DFT results

| Crystal | Symmetry | System | Functional | Remark | Isotropic part of the ¹⁷O hyperfine tensor [MHz] | Uniaxial hyperfine constant b of the oxygen-17 nucleus (A∥ = a + 2b) [MHz] |
|---|---|---|---|---|---|---|
| monoclinic HfO2 | P21/c | La on Hf's site next to W on Hf's site, charge -2, spin 3/2, about C1 symmetry, nucleus: O with 1 Hf at 2.02 Å, 1 W at 2.03 Å and 1 La at 2.24 Å, 2.03 Å from the atom with the most spin | r2SCAN on HSE06 geometries | in a test radical the isotropic part was over 25% off the all-electron value | -1.99 | 1.61 |